Computed values

formula  system  functional  remark  result
polar orthorhombic (Pca21) HfO2 with Gd on 3.12% of the cation sites, Sc on 3.12% of the cation sites and compensating vacancies on 1.56% of the O sites  stress-free, one quasi-random Hf30GdScO63 cell, uniform polarization reversal with the polar and spacer layers swapping roles  r²SCAN+rVV10  another path to the same state is lower; 4f levels left out  transition-state cell volume normalized per cation site 35.50 Å³; calculated band gap (at the transition state) 4.16 eV
amorphous indium gallium oxide with an atomic In:Ga ratio of 3:1  O atom (bonded to 3 In and 1 Ga; 2.73 Å from the defect) at an O vacancy (charge +2; the missing O was bonded to 2 In and 2 Ga; nearest metals In at 2.2 Å, Ga at 2.4 Å, In at 2.5 Å, Ga at 2.6 Å and Ga at 3.4 Å)  r²SCAN  not checked against measurements; a learned potential made the glass; includes a lasting rearrangement of the glass; without the cell's charged background, about 0.2 eV higher per unit of positive charge; with the core hole its sign may differ  initial-state O 1s core-level shift (CLS) from the mean O binding energy in the defect-free film 0.49 eV; initial-state O 1s core-level binding energy shift relative to the same atom in the defect-free structure 0.48 eV
ZrO2 in the monoclinic P21/c phase with cation-site fractions of 12.5% La and 6.25% Ce and a compensating O-site vacancy fraction of 3.12%  stress-free, one quasi-random Zr26La4Ce2O62 cell  DFT-LDA  not checked against measurements  short lattice constant of the pseudocubic cell 5.183 Å; intermediate pseudocubic lattice constant 5.240 Å; longest cell edge in the pseudocubic setting 5.308 Å
amorphous gallium zinc oxide with an atomic Ga:Zn ratio of 1:5  O atom (bonded to 1 Ga and 3 Zn; 2.83 Å from the defect) at interstitial H (charge -1; as H on metal; nearest metals Zn at 1.7 Å, Zn at 1.8 Å, Zn at 2.6 Å, Zn at 3.3 Å and Zn at 3.3 Å)  r²SCAN  not checked against measurements; a learned potential made the glass; usually not the lowest form at this charge; without the cell's charged background, about 0.2 eV higher per unit of positive charge; with the core hole its sign may differ  initial-state O 1s core-level shift (CLS) from the mean O binding energy in the defect-free film 0.21 eV; initial-state O 1s core-level binding energy shift relative to the same atom in the defect-free structure 0.02 eV